r2SCAN run on Cd2ZnS2Se [I-4m2], neutral Cd vacancy (V_Cd), supercell size: 30 atoms, reference: pure elements finished: E_form = 3.48 eV
optB88-vdW run on Ni2Al5 [C2/m], neutral Al-on-Ni antisite, 28-atom cell, Ni-rich (remark: doubtful: it includes the strain energy of another functional's geometry) finished: E_form = 2.26 eV
PET-OMAD-S (machine-learned potential) run on cadmium selenide CdSe [Fm-3m], neutral Cd vacancy (V_Cd), Cd-rich limit, 32-atom supercell (remark: doubtful) finished: E_form = 1.81 eV
PET-OMat-S+D3(BJ) (machine-learned potential) run on Sn4Ge2HfSiO16 [Fmmm], neutral Si-on-Sn antisite (site 2 of 2), 24-atom cell, from the pure elements finished: E_form = -2.28 eV
PBE run on PtS2, neutral S-on-Pt antisite in a sheet, under +2% of biaxial strain in its plane, 36-atom cell, S-rich (remark: doubtful: it includes the strain energy of another functional's geometry) finished: E_form = 1.61 eV
PET-MAD-S 1.6 (machine-learned potential) run on cesium osmium oxide CsOs2O6 [I41/amd], neutral Os vacancy (V_Os), supercell size: 36 atoms, reference: pure elements finished: E_form = 4.18 eV
PBE+D3 run on SrC2-I, neutral C vacancy (V_C), C-rich limit, 48-atom supercell (remark: doubtful: it includes the strain energy of another functional's geometry) finished: E_form = 2.90 eV
PBE run on HfSeTe, neutral Te vacancy (V_Te) in a sheet, supercell size: 48 atoms, reference: pure elements (remark: doubtful: it includes the strain energy of another functional's geometry) finished: E_form = 2.20 eV
r2SCAN run on chalcopyrite CuAlS2 [I-42d], neutral Cu antisite on the Al site (Cu_Al), supercell size: 32 atoms, reference: pure elements finished: E_form = 2.76 eV
PBEsol run on GeSi3 [Pmm2], neutral Si interstitial, under +1% of biaxial strain in the (100) plane ({110} on the underlying cubic axes), 32-atom cell, Si-rich finished: E_form = 3.30 eV
r2SCAN run on wurtzite LiBr [P63mc], neutral native Br interstitial (Br_i), Li-rich limit, 36-atom supercell finished: E_form = 5.14 eV
revPBE run on molybdenum nickel phosphide MoNiP [P-62m], neutral P antisite on the Mo site (P_Mo), supercell size: 27 atoms, reference: pure elements (remark: doubtful: it includes the strain energy of another functional's geometry) finished: E_form = 2.43 eV
PBEsol run on Zn2SeTe [P-4m2], neutral Se antisite on the Te site (Se_Te), supercell size: 32 atoms, reference: pure elements finished: E_form = -0.55 eV
vdW-DF-cx run on In3GaSe2S2 [P3m1], neutral In vacancy (V_In) (site 2 of 3), (0001) biaxial strain ε = +1.5%, 32-atom cell, relative to the pure elements (remark: doubtful: it includes the strain energy of another functional's geometry) finished: E_form = 2.47 eV
PBEsol run on Hf4CN3 [Pm-3m], neutral N-on-C antisite, 32-atom cell, from the pure elements finished: E_form = -1.65 eV
PBEsol run on zirconium oxide ZrO2 [P42/nmc], neutral O vacancy (V_O), Zr-rich limit, 24-atom supercell finished: E_form = 0.70 eV